Simulation summary

At the r2SCAN level, a neutral missing Zr atom in a sheet of Zr2TaSe6 (zirconium tantalum selenide) (36-atom host supercell) shows a DOS within ~0.4 eV of EF of 0.084 states/eV per atom.

According to PBEsol, Hg substituting for Al (site 3 of 3) in intermetallic La2CoAl8 [#65] (1 out of 24) has a DOS within ~0.4 eV of EF of 0.377 states/eV per atom.

At the HISS level, neutral antisite Cu on the Pt sublattice in Pt2Cu5Ge (platinum copper germanide) [#55] (32-atom host supercell) shows a DOS within ~0.4 eV of EF of 0.239 states/eV per atom.

At the LDA level, Cd substituting for Zr in β-ZrSi [Cmcm] (8.33% Cd) shows a DOS within ~0.4 eV of EF of 0.405 states/eV per atom.

At the HSE06 level, vanadium substituting for Hf in HfCrSi (hafnium chromium silicide) [#62] (1 out of 8) shows a DOS within ~0.4 eV of EF of 0.373 states/eV per atom.

At the optB88-vdW level, intermetallic La3Al2Tl2Sn2 [#8] shows a DOS within ~0.4 eV of EF of 0.393 states/eV per atom.

At the PBEsol level, a neutral Ni vacancy (site 2 of 4) in Mg3HfNi8 [Cm] (36-atom cell) shows a DOS within ~0.4 eV of EF of 0.894 states/eV per atom.

At the HSE06 level, neutral antisite Ta on the Ti sublattice in Ta2TiO6 (tantalum titanium oxide) [#136] (36-atom host supercell) shows a DOS within ~0.4 eV of EF of 0.041 states/eV per atom, a spin polarization near the Fermi level of -36.37 %, a M_tot per cell of 1 Bohr magnetons and a largest single-site spin moment (m_max) of 0.766 Bohr magnetons.

At the TM level, a neutral missing Rh atom in intermetallic Mg4Rh2Ag3 [#164] (36-atom host supercell) shows a DOS within ~0.4 eV of EF of 0.338 states/eV per atom.

According to PBEsol, intermetallic Hf2NiAl3 [#166] has a DOS within ~0.4 eV of EF of 0.807 states/eV per atom.

At the LDA level, Pb substituting for Co in B2 CoAl [Pm-3m] (1 in 16) shows a DOS within ~0.4 eV of EF of 0.590 states/eV per atom, a spin polarization near the Fermi level of 4.73 %, a M_tot per cell of 2.326 Bohr magnetons and a largest single-site spin moment (m_max) of 0.192 Bohr magnetons.

According to LDA, Ca2Ni4AlSi3 (calcium nickel aluminum silicide) [#21] has a DOS within ~0.4 eV of EF of 0.624 states/eV per atom.